Calculated properties

compound; space group; system; method; result
Ca3Cu2O4Br2; I4/mmm; at T = 300 K; r²SCAN+rVV10; "intragranular κ_lat along the a axis (grain size 100 nm) 4.8 W/mK; b-axis κph within one 100 nm crystallite 4.8 W/mK; lattice contribution to the thermal conductivity along c within one grain of size 100 nm 0.61 W/mK"
Zn2TiO4; Fd-3m; holes; r²SCAN with spin–orbit coupling; "(S²σ/τ)_max at T = 300 K 16 ×10¹⁰ W/(m K² s); (S²σ/τ)_max at T = 600 K 48 ×10¹⁰ W/(m K² s); (S²σ/τ)_max at T = 900 K 63 ×10¹⁰ W/(m K² s)"